First-principles data

Compound; Space group; Case; Functional; Result
Pb2AlNbO6; Pmm2; on the lattice of Pb2TiNbO6; DFT (PBEsol); "mean distance to the nearest neighbour 2.048 Å; mean distance from the Al site to its 6 nearest neighbours 1.991 Å"
InGaAlAs3; P3m1; -; SevenNet-0 (machine-learned potential); "elastic constant C44 17.85 GPa; Poisson's ratio (Hill average) 0.317; Vickers hardness (empirical estimate) 3.329 GPa; longitudinal speed of sound in a polycrystal 4.173 km/s; transverse speed of sound in a polycrystal 2.161 km/s; elastic Debye temperature 244.4 K"
Li4SnSiP4; Amm2; at 12 GPa; DFT (PBEsol); "lattice constant a 9.658 Å; lattice constant b 3.044 Å; lattice constant c 10.24 Å; density 3.292 g/cm³; mean distance to the nearest neighbour 2.293 Å; shortest distance from Li to its first shell of neighbours 2.251 Å"
CoCu2; Fm-3m; -; WC; net moment 0.5 μB per atom
Sc3B5N8; P3m1; -; r2SCAN+D3(BJ); energy of formation -0.5 eV per atom
SnSi5C6; P3m1; +1.5% biaxial strain in the (10-10) plane, other dimensions held; DFT (r2SCAN); "energy relative to the unstrained cell 8.149 meV/atom; mean in-plane stress, positive in tension 7.630 GPa"
tetragonal perovskite PbTiO3; -; -1.5% uniaxial strain along [110]; GW (G0W0 from PBE); calculated smallest direct gap 4.434 eV
FeRu3Zn2Si2; I4mm; -; MACE-MPA-0 (machine-learned potential); volume 13 Å³ per atom